Computed values

1. WCo3Al2 (No. 123), +1.5% (001) biaxial strain, out-of-plane dimension fixed: PET-OMat-S (machine-learned potential) strain energy 7.679 meV per atom, mean biaxial stress (tension positive) 6.535 GPa
2. IrPt4 (I4/m): r²SCAN density 21.45 g/cm^3, avg. NN distance r_NN 2.755 Å, lattice parameter a 6.199 Å, cell length c 3.918 Å, mean distance d_avg of the 12 nearest atoms from the Ir site 2.766 Å
3. ZrTi2Pd (No. 123): PET-OMAD-S (machine-learned potential) enthalpy of formation -0.30 eV atom⁻¹
4. GaAl3SbAs3 (No. 160): GW (G0W0@HSE06) calculated bandgap 1.29 eV
5. RbLiCdF6 (No. 149): PET-MAD-S 1.6 (machine-learned potential) bulk modulus K 25 GPa
6. ditantalum pentoxide (Ta2O5) (No. 59), -1.5% strain applied along the [010] axis: GW (G0W0@r2SCAN) calculated bandgap 3.96 eV [experiment: unstrained Ta2O5 (phase not stated): band gap 3.9 eV]
7. LaCuO3 (R-3c), -1.5% biaxial strain in the (10-10) plane, other dimensions held: PBEsol lowest zone-centre optic mode frequency (negative when imaginary) 70.99 cm-1
8. Ge3Bi2SeTe5 (No. 160): r2SCAN+rVV10 (remark: without LO-TO splitting) ω_max(Γ) 195 cm-1